First-principles data

We ran r²SCAN on HSE06 geometries on Cu on Zn's site next to a vacancy of O in wurtzite ZnO (space group P63mc) (charge 0, spin 1/2, about Cs symmetry, nucleus: Zn with 4 O at 1.96 to 2.00 Å, 3.19 Å from the atom with the most spin) (remark: this charge is never the stable one) and found that its ⁶⁷Zn electric quadrupole coupling e²qQ/h is 4.39 MHz and its spin density integrated over the atom's Voronoi cell is 0.003 electrons.

When InN (P63mc) with Si on 6.25% of the In sites (2.0×10²¹ cm⁻³) (periodic array of neutral dopants, at the undoped r2SCAN lattice, no spin-orbit coupling) is calculated with TASK on r²SCAN geometries (remark: the same calculation in HSE06 missed its lab check), the conductivity effective mass along c (pristine host, rigid-band model, same electron density) is 0.498 m₀ and the rigid-band optical mass m*_opt perpendicular to c of the undoped crystal at matched electron density is 0.539 m₀.

When an In vacancy near the Al2O3/As-terminated In0.5Ga0.5As(001) interface (in In0.5Ga0.5As, 8.4 Å off interface 2, lower face (001) of In0.5Ga0.5As terminated by As against Al2O3, bonded to 4 As) is calculated with DFT-HSE06 (remark: one site in one model), the integrated spin density in charge state -3 is 0.00 Bohr magnetons and the shortest As···As separation across the vacancy, charge state -3 is 3.40 Å.

We ran DD-r²SCAN on the Mg-vacancy pair (Mg_{Ga}–Vac_{Ga}) in monoclinic gallium(III) oxide (Ga sites with 4 O at avg. 1.84 Å and 6 O at avg. 2.00 Å, spin moment 1 μB for charge +1 and 2 μB for charge 0, metastable state at charges +1 and 0) (remark: the same atoms are lower as another defect; may be a broken-symmetry spin state; one charge is never the lowest (negative U); the pair isn't bound at some charges; the host also self-traps holes; such values missed their lab check) and found that its vertical emission energy for radiative hole capture at charge state 0 is 0.61 eV and its vertical optical ionization energy, hole to the valence band, initial charge state +1 is 3.22 eV.

We ran DFT-r2SCAN on a Ga atom (bonded to 5 O; to 4 O without the defect; 3.93 Å from the defect) at an O vacancy (charge 0; the missing O was bonded to 2 Ga and 2 Zn; nearest metals Zn at 2.1 Å, Ga at 2.2 Å, Ga at 2.2 Å, Zn at 2.3 Å and Ga at 3.5 Å) in amorphous gallium zinc oxide with an atomic Ga:Zn ratio of 2:1 (remark: such values missed their lab check; a learned potential made the glass; the sign means little, as η is near 1) and found that its ⁷¹Ga quadrupolar coupling constant C_Q is -14.0 MHz and its quadrupolar asymmetry is 0.92.

When a Cl atom (in ClF2; bonded to 2 F, and to O of the surface) of reacted ClF3 (split into ClF2 (on O) and F (on Hf)) on fluorinated monoclinic HfO2(001), with 7.6 bridging F per nm² (coverage 0.95 per nm²) is calculated with PBEsol ΔSCF on r²SCAN+rVV10 geometries (remark: not checked against measurements; one of several forms of this termination; the surface is metastable, as it has a lower form; other products may be lower; less sure, as electrons probably drifted into a level that the hole pulls down), the ΔBE(Cl 2p3/2) vs. gas-phase ClF3 (reference Cl bonded to 3 F) is -2.66 eV.

We ran HSE06 on r²SCAN geometries on a Zn atom (bonded to 4 O at 1.87 to 2.11 Å) in amorphous indium zinc oxide with an atomic In:Zn ratio of 2:1 (pristine structure from quench run 6) (remark: such values missed their lab check; a learned potential made the glass; the sign means little, as η is near 1) and found that its C_Q (e²qQ/h) of ⁶⁷Zn is -26.8 MHz.

We ran LAK on r²SCAN geometries on an O atom (bonded to 2 Ga and 1 Zn; 3.40 Å from the defect) at an O vacancy with one H 4.2 Å away (charge -1; as H on metal; the missing O was bonded to 1 Ga and 3 Zn; the metals nearest to the vacant site are Zn at 1.4 Å, Zn at 1.4 Å, Zn at 1.6 Å, Zn at 3.4 Å and Zn at 3.4 Å) in In-Ga-Zn oxide (amorphous, 1:3:6 metal atomic ratio) (remark: such values missed their lab check; a learned potential made the glass; metals trap two of the electrons, and in HSE06 such forms are almost never as stable as charge +1) and found that its ¹⁷O NMR quadrupolar coupling parameter C_Q is 4.78 MHz.